Compound; Space group; Case; Method; Result
tetragonal NiPtW6; P4/mmm; -; MACE-MPA-0 (machine-learned potential); "GH 77.79 GPa; Young's modulus (Voigt–Reuss–Hill average) 214.4 GPa; C11 364.4 GPa; C12 251.3 GPa; C13 257.5 GPa; C33 369.5 GPa"
hexagonal SnSSe; P6_3mc; -; LDA; lowest q = 0 optical phonon frequency ν_opt (minus sign if imaginary) 26.41 1/cm
cubic Ir3CuRh4Mn4Si4; P-43m; -; HISS; theoretical energy band gap 0.00 eV
monoclinic TlMoOCl4; C2; +2% uniaxial strain along [001]; TASK; theoretical energy band gap 0.72 eV